Calculated properties

Li2O (lithium oxide) (Pnma), ε = +1.5% along [001], all other strain components zero
functional: HSE06+BSE
binding energy E_b of the lowest-energy direct exciton: 0.934 eV
energy of the first bright exciton: 6.424 eV
n at 589 nm including e–h interaction: 1.811
measured: unstrained Li2O (Fm-3m): refractive index = 1.64 (at 590 nm)

NaAlW2O8 (sodium aluminum tungstate) (P-3m1)
functional: HSE06+BSE
binding energy E_b of the lowest-energy direct exciton: 2.635 eV
energy of the first bright exciton: 3.757 eV
power reflection coefficient at 589 nm: 8.367 %
refractive index at 589 nm: 1.814
measured: NaAlW2O8 (orthorhombic): refractive index = 1.658 (at 589 nm, least principal value)